First-principles data

NbO2I (space group Cm) was studied in r²SCAN, static, by perturbation theory, where its powder-averaged static SHG coefficient equals 36.47 pm/V and its maximum co-polarised NLO coefficient d in the static limit equals 71.05 pm/V.
Within r²SCAN, static, by perturbation theory, Mg₃GeSb₄(BF₄)₄F₁₈ (space group R3) is found to have a powder-averaged static SHG coefficient of 1.15 pm/V and a maximum co-polarised NLO coefficient d in the static limit of 1.67 pm/V.